When the reaction BHOC(CH3)(CHC(CH3)(O))* → BOC(CH3)(CHC(CH3)(O))* + H* on Ir(211) is calculated with harmonic transition-state theory on optB88-vdW//rev-vdW-DF2 (remark: the same calculation in rev-vdW-DF2 missed its lab check on barriers), the lg(k<sub>fwd</sub>/s⁻¹) at 200 °C is 9.6, the lg(k<sub>fwd</sub>/s⁻¹) at 300 °C is 10.3, the lg(k<sub>fwd</sub>/s⁻¹) at 400 °C is 10.7 and the common logarithm of the rate constant of the back reaction in s⁻¹ per site, at 300 °C and unit coverages is 2.8.
When the reaction cyclo[C(CH2CH3)CHCH(O)CHCHCH]* + O* → cyclo[C(CHCH3)CHCH(O)CHCHCH]* + OH* on Mo(111) is calculated with harmonic transition-state theory on r2SCAN+rVV10//rev-vdW-DF2 (remark: the same calculation in rev-vdW-DF2 missed its lab check on barriers), the 200 °C forward rate constant per site at unit coverages, log10(k/s⁻¹) is 5.4, the 300 °C forward rate constant per site at unit coverages, log10(k/s⁻¹) is 6.7, the 400 °C forward rate constant per site at unit coverages, log10(k/s⁻¹) is 7.6 and the common logarithm of the rate constant of the back reaction in s⁻¹ per site, at 300 °C and unit coverages is 8.7.